dissociation of adsorbed Ru(acac)2(CO)2 into Ru(CH3C(O)CHC(CH2)O)(acac)(CO)2* and H* over Ru(0001) at a precoverage of 5.7 NH per nm², 1.59 nm² cell, acac: acetylacetonate
functional: harmonic transition-state theory on RPBE//rev-vdW-DF2
remark: may be too fast, as any rise to the separated fragments isn't counted; the reactant is unbound in this method, so this means little
200 °C forward rate constant, log10(k/s⁻¹): 10.7
300 °C forward rate constant, log10(k/s⁻¹): 11.1
400 °C forward rate constant, log10(k/s⁻¹): 11.3

α-Al2O3 in R-3c, Ga on Al's site next to a vacancy of Al, charge -2, spin 1/2, about C1 symmetry, nucleus: Al with 6 O at 1.90 to 1.94 Å, part of the defect, 3.79 Å from the atom with the most spin
functional: PBEsol on HSE06 geometries
²⁷Al quadrupolar coupling constant: 3.84 MHz
local spin population from Voronoi analysis: 0.000 electrons

cubic Y2O3, Si replacing Y, on the Y site with 6 O neighbours at a mean 2.28 Å, net spin 1 μB at charge +2 and 0 μB at charge +1
functional: HISS
remark: the host also self-traps holes; such values missed their lab check
vertical photoionisation energy for hole release from charge state +2: 2.67 eV

N2H4 adsorbed on Mo(321) precovered with 3.0 (CH3)3CN per nm², 1.67 nm² cell
functional: optB88-vdW//rev-vdW-DF2
remark: the same calculation in rev-vdW-DF2 missed its lab check on clean surfaces; the layer has a lower arrangement that the search missed; the search may have missed a lower arrangement of the layer; the clean surface's cell may differ in width
ΔΔE_ads vs. clean surface (positive = weaker binding): 0.23 eV

bare TiN (100) substrate, surface Ti atom (bonded to 5 N, and to Cl of the adsorbate; level with the adsorbate-free surface's top heavy atom; one of 3 alike) beside intact adsorbed GaCl3, coverage 0.86 per nm²
functional: r2SCAN ΔSCF on r2SCAN+rVV10 geometries
remark: its lab check passed, but had no case like this; partly dissociated, with a bond stretched by over 18%; its calibration, in a metal, may not carry over; at best metastable, as a reacted form is lower
E_B(Ti 2p3/2) (E_F = 0, calibrated to one experimental line): 455.02 eV

lanthanum and phosphorus co-doped tetragonal-phase HfO2 (P42/nmc), at 6.25% and 6.25% of cation sites, respectively, stress-free, one quasi-random Hf28La2P2O64 cell
functional: DFT-r2SCAN
remark: the same calculation in r2SCAN+rVV10 missed its lab check; the polar phase is strongly distorted; the tetragonal cell is distorted, and is tetragonal only on average
total energy difference with respect to the polar Pca2_1 polymorph: -79.2 meV per formula unit

Ta5N6 in P63/mcm, interstitial O, another low site, O next to 4 Ta and 6 N, 1.79 Å from the nearest ideal Ta site
functional: DFT-r2SCAN
remark: the real crystal is probably full of vacancies, unlike this ideal one; rough, from a coarse k-mesh
V_rel: 9.6 Å3

wurtzite GaN with Mg on 4.17% of the cation sites and Ge on 4.17% of the cation sites, stress-free, one quasi-random Ga44Mg2Ge2N48 cell, uniform polarization reversal through the layered hexagonal structure
functional: HSE06 on r2SCAN+rVV10 geometries
calculated band gap (at the transition state): 2.65 eV